Calculated properties

compound; space group; system; functional; remark; result
amorphous multicomponent oxide with In, Ga and Zn cations in a mole ratio of 1:3:6; -; "O atom (bonded to 1 In, 1 Ga and 2 Zn; 2.51 Å from the defect) at an O vacancy holding one H (charge -1; as H on metal; the missing O was bonded to 1 In, 1 Ga and 2 Zn; nearest metals Zn at 1.6 Å, Zn at 1.8 Å, Ga at 2.2 Å, In at 2.3 Å and Zn at 2.6 Å)"; r²SCAN; "not checked against measurements; a learned potential made the glass; it may ionize in a larger cell; metals trap two of the electrons, and in HSE06 such forms are almost never as stable as charge +1; without the cell's charged background, about 0.2 eV higher per unit of positive charge; with the core hole its sign may differ"; "O 1s XPS binding energy shift (initial-state approximation) referenced to the mean of all O sites in the defect-free film -0.45 eV; initial-state O 1s core-level binding energy shift relative to the same atom in the defect-free structure -0.11 eV"
Ru(10-11) slab with a single Ga-for-Ru substitution at 0.3 Å depth; -; -; BEEF-vdW on rescaled rev-vdW-DF2 geometries; the same calculation in rev-vdW-DF2 missed its lab check on pure metals; "energy change on replacing one ruthenium atom with gallium drawn from gaseous GaH3 less 3/2 H2, the removed atom going to solid ruthenium -2.71 eV; E_segr from a like site at 4.4 Å depth to this site (negative if exothermic) -1.27 eV"
wurtzite aluminium nitride; -; Tc_Al, charge +1, spin 1/2, about Cs symmetry, nucleus: Tc with 4 N at 1.90 to 2.07 Å, part of the defect and with the most spin; r2SCAN on HSE06 geometries; "transition-metal guests' couplings missed their lab check; the orbital term is left out, and may be large"; "a_iso for technetium-99 -274 MHz; ⁹⁹Tc dipolar hyperfine constant b (A∥ = a + 2b) 97.1 MHz"
SiC; P63mc; 6H polytype, in shear on (10-10) along [-12-10], other stresses relaxed; RPBE; -; "true shear stress τ at γ = 21% 30.8 GPa; true shear stress τ at γ = 24.5% 32.5 GPa; true shear stress τ at γ = 28% 33.2 GPa; true shear stress τ at γ = 31.5% 32.9 GPa; true shear stress τ at γ = 35% 31.8 GPa"
protonolysis reaction MoBr4 + (CH3)3CNH2 → Mo((CH3)3CNH)Br3 + HBr in the gas phase; -; -; r2SCAN-D4//ωB97X-D3(BJ); the same calculation in ωB97M-V missed its lab check on transition metals' reaction enthalpies; 298 K reaction enthalpy 20.0 kJ/mol
gas-phase abstraction WH2Cp2 + F → WHCp2 + HF; -; -; transition-state theory with Eckart tunneling on PBE0-D3(BJ)//ωB97X-D3(BJ); "not checked against measurements; in ωB97M-V at 300 °C it's limited by collisions, so only an upper bound; overstated, as the saddle lies below the reactants; strong spin-orbit coupling is left out"; "log10 of the bimolecular rate constant in cm³/(molecule·s) at 100 °C (high-pressure limit) -9.3; log10 of the bimolecular rate constant in cm³/(molecule·s) at 200 °C (high-pressure limit) -9.2; log10 of the bimolecular rate constant in cm³/(molecule·s) at 300 °C (high-pressure limit) -9.2; log10 of the bimolecular rate constant in cm³/(molecule·s) at 400 °C (high-pressure limit) -9.2"
gaseous V(NEtMe)2; -; name: bis(ethylmethylamido)vanadium; G0W0@ωB97X-D3(BJ)//ωB97X-D3(BJ); not checked against measurements; "vertical ionization energy from occupied level 13 (counted from the HOMO, degenerate levels as one) 13.6 eV; vertical ionization energy from occupied level 14 (counted from the HOMO, degenerate levels as one) 13.8 eV; vertical ionization energy from occupied level 15 (counted from the HOMO, degenerate levels as one) 14.2 eV; vertical ionization energy from occupied level 16 (counted from the HOMO, degenerate levels as one) 14.7 eV; vertical ionization energy from occupied level 17 (counted from the HOMO, degenerate levels as one) 15.6 eV; vertical ionization energy from occupied level 18 (counted from the HOMO, degenerate levels as one) 15.9 eV"
amorphous In-Ga-Zn oxide (In:Ga:Zn = 4:1:1); -; O atom (bonded to 1 In, 2 Ga and 1 Zn at 1.87 to 2.24 Å), defect-free, quenched sample 5; r2SCAN with semicore states; "such values missed their lab check; a learned potential made the glass"; C_Q (e²qQ/h) of ¹⁷O 2.92 MHz
SiH2I2* → SiH2I* + I* on the Si-terminated NiSi2(111) surface with 1.7 PF3/nm² preadsorbed; -; 1.15 nm² surface supercell; harmonic transition-state theory on rev-vdW-DF2; "this method missed its lab check on clean surfaces' barriers; an adsorbed state may be short-lived; only an estimate, as no saddle converged"; "decadic logarithm of the forward rate coefficient in s⁻¹ at 200 °C 11.5; decadic logarithm of the forward rate coefficient in s⁻¹ at 300 °C 11.7; decadic logarithm of the forward rate coefficient in s⁻¹ at 400 °C 11.8; lg(k_rev/s⁻¹) at 300 °C, site-normalised, unit coverages 0.6"
(111)-oriented polar orthorhombic Hf0.5Zr0.5O2 (space group Pca2_1) between short-circuited (0001)-oriented ruthenium electrodes; -; 6-cation-plane ordered-alloy film, hcp Ru electrodes strained to the film's in-plane lattice, abrupt monodomain model, P referenced to cubic fluorite, top electrode's interfacial plane replaced by Nb, polarization directed away from the top interface; RPBE on r2SCAN+rVV10 geometries; not checked against measurements; modification-induced shift of the top electron barrier height relative to the unmodified interface -0.78 eV
defect complex of N_O and H near the interface of amorphous Al2O3 on amorphous InGaZn4O7; -; distance from interface 1 into the amorphous Al2O3: 0.3 Å; HSE06; "one site in one model; a metastable level; includes a wider rearrangement of the stack; this method missed its lab check"; (+3/+2) charge transition level above the VBM of amorphous InGaZn4O7 1.19 eV
clean GaAs(111)B(2×2) slab; -; neutral Se atom on As's site, surface cell area 1.66 nm²; RPBE//r2SCAN+rVV10; "r2SCAN+rVV10 missed its lab check; the dopant has lost some of that site's bonds"; energy of segregation from the 5th atomic layer into an adatom's place (negative when favoured) 0.22 eV